First-principles data

Within r²SCAN, In3Cs2 (I4/mmm) is found to have an interband ε2 at 0.5 eV of 3.5, an interband ε2 at 0.75 eV of 9.3, an interband ε2 at 1 eV of 9.7, an interband ε2 at 1.25 eV of 15, an interband ε2 at 1.5 eV of 28 and an interband ε2 at 2 eV of 20.
Within r2SCAN+rVV10, FeBiBa2S5 (Pnma) is found to have a Bader partial charge averaged over Ba sites of 1.51 e, a Bader partial charge averaged over Bi sites of 1.35 e, a Bader partial charge averaged over Fe sites of 1.14 e and a Bader partial charge averaged over S sites of -1.10 e.
NiY2La (Pnma) was studied in r²SCAN, where its number of electrons in occupied 5d states per La atom equals 2.5, its normalized first moment of the occupied La 5d projected density of states about EF equals -1.41 eV, its number of electrons in occupied 4f states per La atom equals 0.2, its normalized first moment of the occupied La 4f projected density of states about EF equals -1.30 eV, its number of electrons in occupied 4d states per Y atom equals 2.0 and its normalized first moment of the occupied Y 4d projected density of states about EF equals -1.28 eV.
Within r2SCAN+rVV10, Cs2BeGeTe4 (Fddd) is found to have a Vzz at the Te nucleus of 51.3 ×10²¹ V/m² and a Te quadrupolar asymmetry parameter ηQ of 0.39.
Within r²SCAN, C14 Laves phase Mn2Th (P63/mmc) is found to have a resistivity–mean free path product along the worst axis of 19.8 ×10⁻¹⁶ Ω m² and a spin polarization P of the electric current of -5 %.
Within HSE, Cu3O5B (P21/c) is found to have a calculated E_gap of 1.23 eV.
Within r²SCAN, Y3MgAgAu2Cd2 (Amm2) is found to have an interband ε2 at 3 eV of 7.4 and an interband ε2 at 5 eV of 6.6.
TcBi6O12 (P-1) was studied in r²SCAN, where its DOS effective mass md* of the conduction band equals 3.4 mₑ, its CB effective density of states at 300 K equals 1.6e+20 per cm³, its energy offset of the next same-spin conduction band equals 0.10 eV, its effective mass of a hole (m*h) equals 4.8 mₑ, its DOS effective mass m*_DOS (holes) equals 10 mₑ and its hole effective density of states (Nv) at 300 K equals 8.3e+20 per cm³.
AlTi5Ge3 (P63/mcm) was studied in r²SCAN, where its average atomic basin volume of titanium from Bader analysis equals 11.5 Å3, its average atomic basin volume of germanium from Bader analysis equals 22.4 Å3 and its average atomic basin volume of aluminum from Bader analysis equals 16.2 Å3.
Within r²SCAN, Ir2EuSr7O12 (R32) is found to have a calculated E_gap of 0.00 eV.
monoclinic Ni3Nd4O10 (P21/c) was studied in r2SCAN+U, where its DOS at EF equals 0.12 per eV per atom.
AlIn4Ag3Ba2 (P-4m2) was studied in r²SCAN, where its dip position in the reflection spectrum equals 480 nm and its reflectivity at the dip wavelength equals 48 %.